At the rev-vdW-DF2 level, the reaction CH3CH2C(O)CHCHCHCHCH* + O* → CH3CH2C(O)CHCHCCHCH* + OH* on Mo(110) shows a C-H bond length in the transition state (breaking bond) of 1.45 angstrom, a H-O separation at the saddle point for the nascent bond of 1.22 angstrom, a ν‡ (magnitude of the imaginary frequency, fixed slab) of 1347 cm-1, a net Bader charge of the adsorbate at the transition state of -2.82 e and a ZPE difference between transition state and initial state of -0.07 eV.